First-principles data

When a sheet of ScTaO4 (P2/m) (3 layers) is calculated with rVV10, the cleaving energy is 0.4 J/m2.